ordered Mg0.25Cd0.75S0.5Se0.5 (space group Pm, No. 6)
functional: DFT-r2SCAN
static dielectric constant: 8.6

K4OBrI (space group I4mm)
functional: r²SCAN+D3(BJ)-ATM
static dielectric constant: 7.4